DFT results

Compound; Symmetry; Theory; Inverse range of the screening [Å⁻¹]
GaAlSb2; P-4m2; a fit to the RPA's screening (on r2SCAN's bands); 1.13
Bi2HgO4; C2/m; a fit to the RPA's screening (on r2SCAN's bands); 1.31
K2LiSi4As5Te2; Cmc21; a fit to the RPA's screening (on r2SCAN's bands); 1.14
zinc-blende ZnS; F-43m; a fit to the RPA's screening (on r2SCAN's bands); 1.28
B2O3; Aea2; a fit to the RPA's screening (on r2SCAN's bands); 1.58
chalcopyrite BeSiAs2; -; a fit to the RPA's screening (on r2SCAN's bands); 1.24
Cs2LiVO4; I-4; a fit to the RPA's screening (on r2SCAN's bands); 1.33
CuMg2AlS4; Pmn21; a fit to the RPA's screening (on r2SCAN's bands); 1.23
InSe; Pnma; a fit to the RPA's screening (on r2SCAN's bands); 1.16
LaAlN2; P3121; a fit to the RPA's screening (on r2SCAN's bands); 1.36
LiCdBS3; Cc; a fit to the RPA's screening (on r2SCAN's bands); 1.27
chalcopyrite ZnSiAs2; I-42d; a fit to the RPA's screening (on r2SCAN's bands); 1.22
Be2SeS; Pna21; a fit to the RPA's screening (on r2SCAN's bands); 1.30
InAl3Sb4; P-43m; a fit to the RPA's screening (on r2SCAN's bands); 1.12
CsNaCaI3Br; Pmc21; a fit to the RPA's screening (on r2SCAN's bands); 1.15
AgTaO3; R-3; a fit to the RPA's screening (on r2SCAN's bands); 1.40